Crystal, Space group, Theory, Remark, Result, experiment
trigonal Al3 Ni1 Ru2, P-3m1, PBEsol, -, electronic density of states near the Fermi level (within about 0.4 eV) 0.268 states/eV per atom; VRH shear modulus G 119.3 GPa; Hill-averaged Young's modulus 299.8 GPa; highest phonon frequency at q = 0 for the cell used in the calculation 362.7 1/cm; enthalpy of mixing ΔH_mix from the Pm-3m end members RuAl and NiAl -57.78 meV atom⁻¹; Poisson's ratio (Voigt–Reuss–Hill average) 0.257, -
cubic Au, Im-3m, PBEsol, -, electronic density of states near the Fermi level (within about 0.4 eV) 0.278 states/eV per atom; elastic modulus C11 166.5 GPa; elastic modulus C12 176.6 GPa; elastic modulus C44 71.42 GPa; highest phonon frequency at q = 0 for the cell used in the calculation 138.4 1/cm, -
NiSbS, P213, PBEsol, -, electronic density of states near the Fermi level (within about 0.4 eV) 0.453 states/eV per atom; VRH shear modulus G 59.50 GPa; Hill-averaged Young's modulus 152.2 GPa; elastic modulus C11 212.2 GPa; elastic modulus C12 66.04 GPa; elastic modulus C44 51.85 GPa, -
ScPbSe2, P4/mmm, vdW-DF-cx, -, electronic density of states near the Fermi level (within about 0.4 eV) 0.633 states/eV per atom, -
bct Sn, I4/mmm, r2SCAN+rVV10, -, electronic density of states near the Fermi level (within about 0.4 eV) 0.507 states/eV per atom, -
Zr, Fm-3m, LDA, -, electronic density of states near the Fermi level (within about 0.4 eV) 1.431 states/eV per atom, -
tetragonal C2 Nb1 Zr1, P4/mmm, PBEsol, -, electronic density of states near the Fermi level (within about 0.4 eV) 0.303 states/eV per atom; VRH shear modulus G 195.9 GPa; Hill-averaged Young's modulus 475.4 GPa; highest phonon frequency at q = 0 for the cell used in the calculation 633.5 1/cm; Poisson's ratio (Voigt–Reuss–Hill average) 0.214; longitudinal wave speed c_L in a polycrystal 8.570 km s⁻¹, "Zr0.5Nb0.5C (alloy, Fm-3m): Young's modulus = 451 GPa (before irradiation)"
NiRu2Ga3, P-3m1, LDA, -, electronic density of states near the Fermi level (within about 0.4 eV) 0.287 states/eV per atom, -
cubic Pt1 Rh3, Pm-3m, PBEsol, -, electronic density of states near the Fermi level (within about 0.4 eV) 1.487 states/eV per atom; VRH shear modulus G 155.5 GPa; Hill-averaged Young's modulus 396.9 GPa; highest phonon frequency at q = 0 for the cell used in the calculation 234.1 1/cm; ΔH_mix from the Fm-3m end members Pt and Rh -15.86 meV atom⁻¹; Poisson's ratio (Voigt–Reuss–Hill average) 0.277, -
cubic As1 Sb3 Sn4, Pm-3m, PBEsol, doubtful, electronic density of states near the Fermi level (within about 0.4 eV) 0.450 states/eV per atom; VRH shear modulus G 26.71 GPa; Hill-averaged Young's modulus 70.13 GPa; Poisson's ratio (Voigt–Reuss–Hill average) 0.313; longitudinal wave speed c_L in a polycrystal 3.737 km s⁻¹; v_t (polycrystal) 1.951 km s⁻¹, -
rhombohedral B6 Nb2 V1, R-3m, PBEsol, -, electronic density of states near the Fermi level (within about 0.4 eV) 0.393 states/eV per atom; VRH shear modulus G 223.2 GPa; Hill-averaged Young's modulus 536.0 GPa; highest phonon frequency at q = 0 for the cell used in the calculation 870.1 1/cm; enthalpy of mixing ΔH_mix from the P6/mmm end members NbB₂ and VB₂ 29.16 meV atom⁻¹; Poisson's ratio (Voigt–Reuss–Hill average) 0.201, -
Al, I4/mmm, r²SCAN, -, electronic density of states near the Fermi level (within about 0.4 eV) 0.355 states/eV per atom, -